Calculated properties

Q: What does r²SCAN on HSE06 geometries give for a B–Y defect pair (B_Al–Y_Al) in aluminum nitride (AlN) (charge -1, spin 1/2, about Cs symmetry, nucleus: Al with 4 N at 1.85 to 1.90 Å, 4.6 Å from the atom with the most spin) (remark: rough, as it's sensitive to the k-mesh; the isotropic part lacks core polarization)?
A: The isotropic ²⁷Al hyperfine coupling a is 13.2 MHz and the axial ²⁷Al hyperfine coupling b (A∥ = a + 2b) is 0.89 MHz.

Q: What does hybrid DFT (HSE06) give for the Ni interstitial (Niᵢ) in α-alumina (charge +3, spin 1/2, about Ci symmetry, nucleus: Al with 6 O at 1.80 to 1.98 Å and 1 Ni at 2.28 Å, 2.28 Å from the atom with the most spin, mean of 2 alike) (remark: the isotropic part lacks core polarization)?
A: The isotropic ²⁷Al hyperfine coupling a is -4.09 MHz and the axial ²⁷Al hyperfine coupling b (A∥ = a + 2b) is 1.14 MHz.